ωB97M-V/SMD//B3LYP-D4 with no outer waters predicts that aqueous-phase [Ce(C$_2$H$_5$O$_7$P$_2$)(OH)(H$_2$O)$_4$] (dodecahedral, singlet, ligand bound by 3 phosphoryl O, protonated at alcohol O and phosphoryl O; ligand, in any protonation state: 1-hydroxyethane-1,1-diphosphonate) has an intrinsic atomic orbital charge on Ce of 1.33 e, an intrinsic atomic orbital charge on the 1-hydroxyethane-1,1-diphosphonate ligand of -1.79 e, a mean intrinsic atomic orbital charge per water ligand of 0.18 e, an intrinsic atomic orbital charge on the hydroxide ligand of -0.26 e and an intrinsic atomic orbital charge on the most positive H of 0.435 e.